The (001) facet of Lu<sub>2</sub>BaO<sub>4</sub> [Pnma] was studied in G0W0 from r²SCAN, with the vacuum from r²SCAN (remark: about 1.8 eV less on a face of like energy), where its electron affinity by G0W0 at the most stable face equals 0.88 eV and its ionisation energy by G0W0 at the most stable face equals 6.29 eV.
The (01-12) surface of CaHgO2 [R-3m] was studied in G0W0 from r²SCAN, with the vacuum from r²SCAN, where its electron affinity by G0W0 at the most stable face equals 2.32 eV and its ionisation energy by G0W0 at the most stable face equals 6.76 eV.
Within G0W0 from r²SCAN, with the vacuum from r²SCAN, the (100) facet of BaSrO<sub>4</sub> [C2/m] is found to have an electron affinity by G0W0 at the most stable face of 0.38 eV and an ionisation energy by G0W0 at the most stable face of 6.15 eV.
The (100) surface of CaSiO3 [P21/c] was studied in G0W0 from r²SCAN, with the vacuum from r²SCAN, where its electron affinity by G0W0 at the most stable face equals 0.58 eV and its ionisation energy by G0W0 at the most stable face equals 8.67 eV.
Within G0W0 from r²SCAN, with the vacuum from r²SCAN, the (001) facet of beta-K2SO4-type Ba<sub>2</sub>SiO<sub>4</sub> is found to have an electron affinity by G0W0 at the most stable face of -1.63 eV and an ionisation energy by G0W0 at the most stable face of 5.85 eV.
Within G0W0 from r²SCAN, with the vacuum from r²SCAN, the (110) facet of Nb<sub>2</sub>Hg<sub>2</sub>O<sub>7</sub> pyrochlore is found to have an electron affinity by G0W0 at the most stable face of 4.25 eV and an ionisation energy by G0W0 at the most stable face of 6.10 eV.
Within G0W0 from r²SCAN, with the vacuum from r²SCAN, the (100) facet of Ga<sub>2</sub>Si<sub>2</sub>O<sub>7</sub> [P2<sub>1</sub>/c] is found to have an electron affinity by G0W0 at the most stable face of 3.77 eV and an ionisation energy by G0W0 at the most stable face of 10.83 eV.
The (110) facet of TiSc<sub>2</sub>O<sub>5</sub> [Cmc2<sub>1</sub>] was studied in G0W0 from r²SCAN, with the vacuum from r²SCAN, where its electron affinity by G0W0 at the most stable face equals 2.21 eV and its ionisation energy by G0W0 at the most stable face equals 7.73 eV.
The (110) facet of Cd<sub>2</sub>P<sub>2</sub>O<sub>7</sub> [C2/m] was studied in G0W0 from r²SCAN, with the vacuum from r²SCAN, where its electron affinity by G0W0 at the most stable face equals 2.73 eV and its ionisation energy by G0W0 at the most stable face equals 8.73 eV.
The (011) facet of weberite-type TaDy<sub>3</sub>O<sub>7</sub> [C222<sub>1</sub>] was studied in G0W0 from r²SCAN, with the vacuum from r²SCAN (remark: 4f levels left out), where its electron affinity by G0W0 at the most stable face equals 1.94 eV and its ionisation energy by G0W0 at the most stable face equals 7.67 eV.
The (100) surface of CaGeO3 [P21/c] was studied in G0W0 from r²SCAN, with the vacuum from r²SCAN, where its electron affinity by G0W0 at the most stable face equals 2.30 eV and its ionisation energy by G0W0 at the most stable face equals 8.52 eV.
Within G0W0 from r²SCAN, with the vacuum from r²SCAN, the (100) surface of zircon-type YAsO4 [I41/amd] is found to have an electron affinity by G0W0 at the most stable face of 2.58 eV and an ionisation energy by G0W0 at the most stable face of 9.76 eV.
Within G0W0 from r²SCAN, with the vacuum from r²SCAN, the (110) facet of In<sub>2</sub>Si<sub>2</sub>O<sub>7</sub> [C2/m] is found to have an electron affinity by G0W0 at the most stable face of 3.73 eV and an ionisation energy by G0W0 at the most stable face of 9.44 eV.
Within G0W0 from r²SCAN, with the vacuum from r²SCAN, the (100) facet of cubic perovskite ZrBaO<sub>3</sub> (remark: from the mean of two faces 1.6 eV apart) is found to have an electron affinity by G0W0 at the most stable face of 0.68 eV and an ionisation energy by G0W0 at the most stable face of 5.82 eV.
Within G0W0 from r²SCAN, with the vacuum from r²SCAN, the (01-1) facet of ZrBiO<sub>4</sub> [P-1] is found to have an electron affinity by G0W0 at the most stable face of 4.45 eV and an ionisation energy by G0W0 at the most stable face of 6.94 eV.
Within band alignment in G0W0 (on r²SCAN's bands), the (001) surface of Ca2AlNbO6 [P21/c] (remark: from the mean of two faces 1.8 eV apart; about 2.0 eV more on a face of like energy) is found to have an electron affinity by G0W0 at the most stable face of 1.22 eV.
Within band alignment in G0W0 (on r²SCAN's bands), the (110) facet of Al<sub>2</sub>SiTe [I-42d] (remark: about 0.6 eV less on a face of like energy) is found to have an electron affinity by G0W0 at the most stable face of 4.00 eV.
The (100) surface of PbTi3O7 [P21/m] was studied in G0W0 from r²SCAN, with the vacuum from r²SCAN (remark: about 0.7 eV more on a face of like energy), where its electron affinity by G0W0 at the most stable face equals 2.64 eV and its ionisation energy by G0W0 at the most stable face equals 6.33 eV.
Within G0W0 from r²SCAN, with the vacuum from r²SCAN, the (110) surface of YGaN2 [Pmc21] is found to have an electron affinity by G0W0 at the most stable face of 2.17 eV and an ionisation energy by G0W0 at the most stable face of 4.49 eV.
The (10-1) surface of ScAl3N4 [Cm] was studied in G0W0 from r²SCAN, with the vacuum from r²SCAN (remark: from the mean of two faces 1.8 eV apart), where its electron affinity by G0W0 at the most stable face equals 1.09 eV and its ionisation energy by G0W0 at the most stable face equals 6.52 eV.
The (110) facet of Ca<sub>2</sub>Si<sub>5</sub>N<sub>8</sub> [Cc] was studied in G0W0 from r²SCAN, with the vacuum from r²SCAN, where its electron affinity by G0W0 at the most stable face equals 1.34 eV and its ionisation energy by G0W0 at the most stable face equals 6.74 eV.
Within G0W0 from r²SCAN, with the vacuum from r²SCAN, the (100) surface of Ba3V4O13 [C2/c] is found to have an electron affinity by G0W0 at the most stable face of 1.60 eV and an ionisation energy by G0W0 at the most stable face of 7.07 eV.
Within band alignment in G0W0 (on r²SCAN's bands), the (010) facet of GaZnAgTe<sub>3</sub> [Cm] is found to have an electron affinity by G0W0 at the most stable face of 4.45 eV.
Within G0W0 from r²SCAN, with the vacuum from r²SCAN, the (110) facet of Bi<sub>4</sub>Ge<sub>3</sub>O<sub>12</sub> [I-43d] is found to have an electron affinity by G0W0 at the most stable face of 2.32 eV and an ionisation energy by G0W0 at the most stable face of 7.95 eV.
The (110) surface of Er2Si2O7 [C2/m] was studied in G0W0 from r²SCAN, with the vacuum from r²SCAN (remark: 4f levels left out), where its electron affinity by G0W0 at the most stable face equals 1.32 eV and its ionisation energy by G0W0 at the most stable face equals 9.04 eV.
The (110) facet of chalcopyrite BeGeAs<sub>2</sub> was studied in band alignment in G0W0 (on r²SCAN's bands), where its electron affinity by G0W0 at the most stable face equals 4.35 eV.
Within G0W0 from r²SCAN, with the vacuum from r²SCAN, the (10-11) facet of ZrGe<sub>2</sub>O<sub>6</sub> [P-31m] is found to have an electron affinity by G0W0 at the most stable face of 3.38 eV and an ionisation energy by G0W0 at the most stable face of 9.27 eV.
The (11-22) facet of ZrLaSbO<sub>6</sub> [P312] was studied in G0W0 from r²SCAN, with the vacuum from r²SCAN (remark: about 0.5 eV more on a face of like energy), where its electron affinity by G0W0 at the most stable face equals 2.38 eV and its ionisation energy by G0W0 at the most stable face equals 8.12 eV.
Within G0W0 from r²SCAN, with the vacuum from r²SCAN, the (110) facet of Lu<sub>2</sub>Ge<sub>2</sub>O<sub>7</sub> [C2/m] is found to have an electron affinity by G0W0 at the most stable face of 2.44 eV and an ionisation energy by G0W0 at the most stable face of 9.06 eV.
The (100) facet of Sn<sub>3</sub>Ba<sub>2</sub>O<sub>8</sub> [C2/m] was studied in G0W0 from r²SCAN, with the vacuum from r²SCAN, where its electron affinity by G0W0 at the most stable face equals 0.12 eV and its ionisation energy by G0W0 at the most stable face equals 4.55 eV.
Within G0W0 from r²SCAN, with the vacuum from r²SCAN, the (100) facet of ScBiO<sub>4</sub> [P2/c] (remark: about 1.4 eV more on a face of like energy) is found to have an electron affinity by G0W0 at the most stable face of 3.85 eV and an ionisation energy by G0W0 at the most stable face of 6.55 eV.
Within G0W0 from r²SCAN, with the vacuum from r²SCAN, the (100) surface of orthorhombic LaInO3 [Pnma] (remark: about 0.4 eV less on a face of like energy) is found to have an electron affinity by G0W0 at the most stable face of 2.42 eV and an ionisation energy by G0W0 at the most stable face of 7.12 eV.